substitutional F at the O site in amorphous InGaZnO$_{4}$, Fermi energy at the conduction band edge, ½F$_{2}$ and ½O$_{2}$ reference states, O site formerly bound to Ga (1.89 Å), Zn (1.95 Å), In (2.12 Å) by HSE06 (relaxed in HSE06) (remark: a learned potential made the glass; not checked against measurements; one site in one model) → E$_{form}$, charge state +1 -0.84 eV
gaseous GeMe2(SiH3), name: dimethyl(silyl)germanium by binary-encounter-Bethe (BEB) theory on Hartree-Fock orbitals with an ωB97M-V threshold (remark: not checked against measurements) → maximum total EI cross section 14.2 Å², electron ionization (EI) cross-section peak energy 62 eV
gas-phase reaction In(nacnac) → In + nacnac, nacnac: N,N'-dimethyl-2,4-pentanediiminato by a collision-limit estimate on ωB97M(2)//PBE0-D3(BJ) (remark: not checked against measurements; spin-orbit coupling is treated only roughly) → log10 of the upper limit to the high-pressure-limit rate constant (s⁻¹) at 200 °C -19.3, log10 of the upper limit to the high-pressure-limit rate constant (s⁻¹) at 300 °C -12.9, log10 of the upper limit to the high-pressure-limit rate constant (s⁻¹) at 400 °C -8.4
initially bare α-quartz SiO2(0001), closed by siloxane bridges, then modified (added HF: 0.7 per nm²), recoil ejection of F from the surface, fluorine at the very top of the slab, attached through 1 F–Si bond, recoiling perpendicularly outward, 0 K, 1.44 nm² cell by r2SCAN molecular dynamics (remark: not checked against measurements; from the kinematics of one elastic head-on hit from behind, so not a sputtering threshold) → minimum He ion energy needed to transfer the threshold recoil energy 14.1 eV, minimum Ne ion energy needed to transfer the threshold recoil energy 8.14 eV, minimum Ar ion energy needed to transfer the threshold recoil energy 9.31 eV, minimum Kr ion energy needed to transfer the threshold recoil energy 13.5 eV, minimum Xe ion energy needed to transfer the threshold recoil energy 18.4 eV, threshold electron energy for knock-on ejection 66.1 keV